Q: What does ωB97M-V/C-PCM//B3LYP-D4 give for the cleavage of the Ge-O bond in the Ge model cluster GeH2(GeH3)-OH by aqueous HF (3 further explicit waters, etchant at 1 mol/L, associative path) (remark: this method missed its lab check; the change with temperature is unreliable)?
A: The log10 of the Eyring rate per bond in s⁻¹ (80 °C, 1 mol/L of etchant) is 0.8.

Task: estimate the PBE0-D3(BJ)/SMD//B3LYP-D4 result for the aqueous reaction Si(NHSiH3)2(NH2)-NHSiH3 + H3PO4 + H3O⁺ (Si–N cleavage, silicon nitride cluster model) (3 further explicit waters, etchant at 1 mol/L, its parts already together, associative path) (remark: this method missed its lab check; the change with temperature is unreliable; ωB97M-V's Si-N barriers are far below those from measured etch rates).
Answer: log10 of the Eyring rate per bond in s⁻¹ (80 °C, 1 mol/L of preassociated etchant) 5.9 and log10 of the Eyring rate per bond in s⁻¹ (160 °C, 1 mol/L of preassociated etchant) 6.8

Task: estimate the ωB97M-V/C-PCM//B3LYP-D4 result for Si(NHSiH3)2F-NHSiH3 + CH3COOH in aqueous solution, Si-N bond cleavage (silicon nitride cluster model) (3 further explicit waters, etchant at 1 mol/L, associative path) (remark: this method missed its lab check; the change with temperature is unreliable; ωB97M-V's Si-N barriers are far below those from measured etch rates).
Answer: log10 of the Eyring rate per bond in s⁻¹ (80 °C, 1 mol/L of etchant) 2.1

Task: estimate the r2SCAN-D4/SMD//B3LYP-D4 result for Si–N bond cleavage by aqueous OH⁻ in the silicon nitride cluster model SiF3-N(SiH3)2 (4 further explicit waters, etchant at 1 mol/L, associative path) (remark: this method missed its lab check; the change with temperature is unreliable; ωB97M-V's Si-N barriers are far below those from measured etch rates).
Answer: log10 of the Eyring rate per bond in s⁻¹ (80 °C, 1 mol/L of etchant) 2.8

Q: What does PBE0-D3(BJ)/SMD//B3LYP-D4 give for the aqueous cleavage of the Ge-Ge bond of GeH2(OH)-GeH3 (a cluster model of germanium) by F⁻ with NH4⁺ (3 further explicit waters, etchant at 1 mol/L, its parts already together, associative path) (remark: this method missed its lab check; the change with temperature is unreliable; ωB97M-V's barriers for Ge and SiGe are far above those from measured etch rates)?
A: The log10 of the Eyring rate per bond in s⁻¹ (80 °C, 1 mol/L of preassociated etchant) is -6.4.

Q: What does ωB97M-V/C-PCM//B3LYP-D4 give for aqueous-phase Ge-O bond scission by HF in the SiGe oxide model cluster Ge(OH)3-OSiH3 (4 further explicit waters, etchant at 1 mol/L, associative path) (remark: this method missed its lab check; the change with temperature is unreliable)?
A: The log10 of the Eyring rate per bond in s⁻¹ (80 °C, 1 mol/L of etchant) is 5.5.

Task: estimate the r2SCAN-D4/SMD//B3LYP-D4 result for Si-N bond cleavage in Si(NHSiH3)(NH2)2-NHSiH3 (silicon nitride cluster model) by HO2⁻ in water, O-O bond of HO2⁻ retained (3 further explicit waters, etchant at 1 mol/L, associative path) (remark: this method missed its lab check; the change with temperature is unreliable; ωB97M-V's Si-N barriers are far below those from measured etch rates).
Answer: log10 of the Eyring rate per bond in s⁻¹ (80 °C, 1 mol/L of etchant) 5.1

Q: What does PBE0-D3(BJ)/SMD//B3LYP-D4 give for the aqueous cleavage of the Ge-Ge bond of Ge(GeH3)(OH)2-GeH3 (a cluster model of germanium) by OH⁻ (2 further explicit waters, etchant at 1 mol/L, associative path) (remark: this method missed its lab check; the change with temperature is unreliable; ωB97M-V's barriers for Ge and SiGe are far above those from measured etch rates)?
A: The log10 of the Eyring rate per bond in s⁻¹ (80 °C, 1 mol/L of etchant) is 3.0.